When ZrFeGa (Imma, orthorhombic) is calculated with r2SCAN + spin-orbit coupling, the spin contribution to the magnetization is 0.36 T.